Computed values

| formula | system | method | remark | result |
|---|---|---|---|---|
| gaseous TaH3(NH2NH)Cp | - | ωB97X-D3(BJ) | - | net dipole moment 3.77 D |
| amorphous In-Ga-Zn oxide (In:Ga:Zn = 1:3:6) | O atom (bonded to 2 Ga and 1 Zn; 3.47 Å from the defect) at interstitial H (charge -1; as H on metal; nearest metals Ga at 1.6 Å, Ga at 2.0 Å, Ga at 2.9 Å, In at 3.0 Å and Zn at 3.3 Å) | HSE06 on r²SCAN geometries | such values missed their lab check; a learned potential made the glass; usually not the lowest form at this charge | ¹⁷O quadrupolar coupling constant C_Q 5.98 MHz |
| Ga₂O₃ with an amorphous structure | Ga atom (with a share of the trapped electrons; neighbours O at 1.94, 1.94, 1.96 and 2.10 Å; nearest metal Ga at 2.40 Å; 1.88 Å from the defect) at an O vacancy holding one H (charge -1; as H on metal; the missing O was bonded to 3 Ga; nearest metals Ga at 1.6 Å, Ga at 1.9 Å, Ga at 2.1 Å, Ga at 3.2 Å and Ga at 3.4 Å) | HSE06 ΔSCF on r²SCAN geometries | not checked against measurements; a learned potential made the glass; metals trap two of the electrons; without the cell's charged background, about 0.2 eV higher per unit of positive charge | ΔEB(Ga 2p) with respect to the pristine-film Ga average -0.26 eV |
| gaseous Ga(OH)3 | name: trihydroxogallium | binary-encounter-Bethe (BEB) theory on G0W0 levels//ωB97X-D3(BJ) | not checked against measurements | total electron-impact ionization cross section at 100 eV 8.84 Å²; total electron-impact ionization cross section at 200 eV 7.79 Å²; total electron-impact ionization cross section at 500 eV 5.09 Å²; total electron-impact ionization cross section at 1000 eV 3.26 Å² |